| formula | system | theory | remark | enthalpy relative to AbA BcB stacking [meV per unit cell] | vertical separation between the closest atomic planes of neighboring layers [Å] |
|---|---|---|---|---|---|
| AbA AbA-stacked MoSSe bilayer with the lower layer ordered Se-Mo-S and the upper layer S-Mo-Se, from the bottom | under 8 GPa of vertical compressive stress, atomic planes lettered upward, capitals mark anions | rev-vdW-DF2 | not checked against measurements; sensitive to the choice of valence shells | 349.65 | 3.092 |
| WSSe bilayer in the midpoint stacking of AbA BcB and AbA CaC, layers Se-W-S (lower) and S-W-Se (upper) counted from the bottom | under 1 GPa of vertical compressive stress, atomic planes lettered upward, capitals mark anions | r²SCAN+rVV10 | not checked against measurements | 21.07 | 3.081 |